DFT results

[optB86b-vdW] Ge₂As₂Se₃S₂ (space group P3̄m1): volume = 21.7 Å³ per atom
[r2SCAN] La₂Pd₆B (space group P4/mmm): volume = 17.6 Å³ per atom